Calculated properties

Crystal, Symmetry, System, Theory, Remark, Magnetization M [μB per atom]
Bi1 Mn1 O4, Cmmm, -, DFT (PBEsol), -, 0.50
Cr1 P1 S3 Te1, C2/m, "two-dimensional crystal, 2 layers thick", hybrid DFT (HSE06), -, 0.50
SrIrCuO5, C2/c, -, hybrid DFT (HSE06), -, 0.25
Co2 Ga1 V1(110) surface, Fm-3m, 8.0 Å slab, DFT (LDA), -, 0.00
Co1 Fe1 Zn1, I4mm, -, hybrid DFT (HSE06), -, 1.68
Cr1 Mn2 Si1(110) surface, Fm-3m, 5.9 Å slab, DFT (LDA), doubtful, 0.32
Cd1 Ce1 Pd1, P-62m, -, MS-B86bl, -, 0.31
CoNiCu2, R3m, "(11-20) surface, 7.4 Å film", hybrid DFT (HSE06), -, 0.72